DFT results

compound & symmetry & method & polycrystalline longitudinal sound velocity [km/s] & polycrystalline transverse sound velocity [km/s] & Debye temperature (T_D) derived from the elastic tensor [K] \\
\hline
BeCdSn2P4 & I-4 & r²SCAN+rVV10, from the elastic constants & 5.35 & 3.02 & 352 \\